We ran DFT (PBEsol) on CaY2GaO [P4/mmm] and found that its computed band gap is 0.00 eV.